DFT results

Crystal; Space group; Functional; Result
BaZnGa3; I-4m2; r2SCAN; "avg. Bader vol. (Ba) 26.0 Å^3; avg. Bader vol. (Zn) 19.0 Å^3; avg. Bader vol. (Ga) 21.7 Å^3"
Na3CeSc2S6; C2/m; r2SCAN; "avg. Bader vol. (Na) 9.3 Å^3; avg. Bader vol. (Ce) 19.6 Å^3; avg. Bader vol. (Sc) 10.4 Å^3; avg. Bader vol. (S) 32.1 Å^3"
Zr5Si2Sb2; Cmce; r2SCAN; "avg. Bader vol. (Zr) 15.9 Å^3; avg. Bader vol. (Si) 22.6 Å^3; avg. Bader vol. (Sb) 31.7 Å^3"
Ta5NbRh2; P-4m2; r2SCAN; "avg. Bader vol. (Ta) 15.8 Å^3; avg. Bader vol. (Nb) 15.0 Å^3; avg. Bader vol. (Rh) 20.8 Å^3"